Simulation summary

Task: estimate the harmonic transition-state theory on optB88-vdW//rev-vdW-DF2 result for the loss of one H atom from adsorbed SiH2F to the Co/Si-terminated CoSi(100) surface, leaving SiHF* and H* (remark: the same calculation in rev-vdW-DF2 missed its lab check on barriers).
Answer: log10 of the forward rate constant in s⁻¹ (200 °C) 10.2, log10 of the forward rate constant in s⁻¹ (300 °C) 10.7, log10 of the forward rate constant in s⁻¹ (400 °C) 11.1 and log10 of the backward rate constant in s⁻¹ (300 °C, per site at unit coverages) 13.0